Calculated properties

Within DFT (PBE), Mn3ZnN (space group Pm-3m) (on the lattice of Ni3ZnN) is found to have a net moment of 0.81 μB per atom.
VBiO4 (space group P4/nbm, No. 125) (+2% biaxial strain in the (001) plane) was studied in DFT (PBEsol), where its lattice constant a equals 5.698 Å, its lattice constant c equals 4.703 Å, its density equals 7.047 g/cm³, its mean distance to the nearest neighbour equals 1.854 Å, its shortest distance from O to its first shell of neighbours equals 1.731 Å and its longest distance from O to its first shell of neighbours equals 1.731 Å. Experiment gives unstrained VBiO4 (pucherite, Pbcn) a density of 6.69 g/cm³.
Within DFT (PBEsol), HfOS (space group P213, No. 198) is found to have a mean electron mass of 0.89 electron masses.
InCuPt2 (space group P4/mmm, No. 123) was studied in r2SCAN meta-GGA (remark: doubtful: it includes the strain energy of another functional's geometry), where its energy of formation equals -0.42 eV per atom.
Within PBE+D3(BJ), ZrI5 (space group Cmcm, No. 63) is found to have a density of states within about 0.4 eV of the Fermi level of 0.522 states/eV per atom.
NiFeCl4 (space group C2/m, No. 12) was studied in rev-vdW-DF2, where its volume equals 20.0 Å³ per atom.
Within SevenNet-l3i5 (machine-learned potential), a 2D sheet of VOCl (-2% biaxial strain in its plane) is found to have an energy relative to the unstrained cell of 6.863 meV/atom and a mean in-plane stress, positive in tension of -2.614 N/m.
Within WC, RuWN2 (space group P63/mmc, No. 194) is found to have a density of states within about 0.2 eV of the Fermi level of 0.713 states/eV per atom.